Computed values

Formula	Space group	System	Functional	Result	experiment
4Hc-tantalum diselenide	P6_3mc	-	r²SCAN+rVV10	ρ_calc 8.41 g/cc	TaSe2 (α): density 8.6 g/cm³
CsAlTe2	I4/mcm	-	HSE06+D3	net magnetization 0.00 μB/atom	-
BiRbS2	R-3m	neutral sulfur vacancy (V_S)	r²SCAN+rVV10	total magnetic moment change ΔM upon vacancy formation 0.00 μ_B	-
GaCo3Ti2	P-3m1	-	r²SCAN	largest site-resolved magnetic moment 1.13 μ_B; spontaneous magnetization 0.31 T; abs(P(EF)) 100 %; energy gain of the FM state over the most stable alternative spin configuration 33 meV per magnetic atom	-
Ge3Te2Se	P-3m1	-	r²SCAN+rVV10	net magnetization 0.00 μB/atom	-
Na2GaAlSe4	I-42m	-	HSEsol	calculated min. direct gap 3.25 eV; calculated Eg^SOC 3.03 eV; ρ_calc 4.26 g/cc; formation energy with respect to competing phases 9 meV atom⁻¹	-
Cd2MgTeSe2	Cmc2_1	start: r²SCAN	G0W0 from r²SCAN	minimum direct G0W0 band gap (r2SCAN starting point) 2.61 eV; difference between the direct and fundamental band gaps (G0W0 from r2SCAN) 0.00 eV	-
Ba3As2S6	R3c	-	optB86b-vdW	ρ_calc 4.15 g/cc; formation energy with respect to competing phases 8 meV atom⁻¹	-
CaRb2O2	Ibam	-	r²SCAN	mean atomic volume 22.1 Å^3/atom	-
Sn4Ag2Ca5	Pbam	(2 1 0) slab	r²SCAN	surface energy σ 0.72 J m-2	-
GaTa3C2	P6_3/mmc	-	r²SCAN	net magnetization 0.00 μB/atom	-
Ti2MnN3	I4/mmm	-	r²SCAN	net magnetization 0.00 μB/atom	-